C$_3$TaTi$_5$ [C2/m]
functional: r2SCAN
total magnetic moment per atom: 0.03 μ_B/atom

Ca$_2$NbO$_6$Y [P2$_1$/c]
functional: DD-r2SCANH with spin-orbit coupling
calculated band-gap energy: 5.99 eV

normal spinel magnesium aluminate, neutral O vacancy ($\mathrm{V_{O}}$), O-rich conditions
functional: r2SCAN
E$_f$: 7.23 eV

Cu2GeTe2S [Imm2], (010) surface
functional: r2SCAN+rVV10
electron work function: 4.93 eV

Na$_2$O$_4$RhZn [P2/c]
functional: HSE06
remark: the magnetic order is undecided
largest site-resolved magnetic moment: 0.59 μB
μ_0M_s: 0.00 T
energy advantage of parallel spin alignment over the best alternative arrangement: -1 meV per magnetic atom

K4UTeO8 [Cmmm], no spin
functional: r2SCAN+rVV10
average volume per atom: 16.1 Å^3/atom

InPd$_3$Sr$_2$ [R$\bar{3}$m]
functional: r2SCAN
shear modulus: 28 GPa
Young's modulus: 75 GPa

CoErGe$_2$(1 3 1) surface [Cmcm]
functional: r2SCAN
molecular H$_2$ adsorption energy (DFT, r2SCAN): -0.69 eV